First-principles data

| Crystal | Theory | Remark | B interstitial migration barrier along [1-100] [eV] | B interstitial migration barrier along [11-2-6] [eV] |
|---|---|---|---|---|
| B transport along the (11-21)/[1-100] symmetric tilt grain boundary in hexagonal close-packed Ru | DFT-PBEsol | the same calculation in r2SCAN missed its lab check | 1.18 | 1.39 |